r2SCAN meta-GGA run on orthorhombic Bi₂GeO₅ [Cmc2₁], neutral oxygen-site vacancy (V_O), oxygen-rich environment finished: defect formation energy = 3.13 eV
r2SCAN meta-GGA run on monoclinic InIrO₄ [P2₁/c], neutral oxygen-site vacancy (V_O), oxygen-rich environment finished: defect formation energy = 2.75 eV